crystal & symmetry & system & theory & direction-averaged surface stress (tensile positive) [N/m] \\
\hline
Fe$_5$C$_2$(310) surface & C2/c & top layer C, then Fe & r2SCAN & 2.4 \\
CdI2-type TiCl$_2$(11$\bar{2}$1) surface & P$\bar{3}$m1 & top layer Cl, then Ti & r²SCAN+U+rVV10 & 0.0 \\
Al$_8$Mn$_4$Tb(110) surface & I4/mmm & top layer a half layer of Mn, then 2 Al & r2SCAN & 0.9 \\
SrSiN$_2$(100) surface & P2$_1$/c & top layer Sr, then 2 N & r2SCAN & 0.4 \\
D03 WTa$_3$(111) surface & Fm$\bar{3}$m & top layer a half layer of Ta, then Ta and W & r2SCAN & 2.8 \\
NbSbF$_{10}$(001) surface & P$\bar{1}$ & top layer F, then F & r²SCAN+rVV10 & 0.1 \\
CuZr$_4$P(100) surface & P4/mcc & top layer a half layer of Cu, then Zr & r2SCAN & 1.9 \\
PtB(101) surface & I4/mmm & top layer Pt, then B & r2SCAN & -1.1 \\